Computed values

compound	space group	system	functional	result
Mg2Pd	Fd-3m	r2SCAN structure	HSE06	ρ₀λ product (constant mean free path approximation) 16.7 ×10⁻¹⁶ Ω m²
La₅Cu₄As₄O₄Cl₂	#139	crystal structure from r2SCAN	HSE06	product of bulk resistivity and electron mean free path for current along a, with constant mean free path 43.3 ×10⁻¹⁶ Ω m²; resistivity–mean free path product for transport along c, constant-λ approximation 3.75e+06 ×10⁻¹⁶ Ω m²; resistivity-mean free path product ρλ in the constant-λ approximation (from the orientationally averaged conductivity) 65.0 ×10⁻¹⁶ Ω m²